Computed values

* LaPt4Al3 (space group R-3m, No. 166), (11-20)-plane biaxial strain: +2.25%: DFT-r2SCAN frequency of the lowest Γ-point optical mode (negative values denote imaginary frequencies) 60.71 cm^-1
* TaW2C2 (space group Immm): DFT-HSE06 density of states N(E) averaged over approximately EF ± 0.2 eV 0.232 states/eV per atom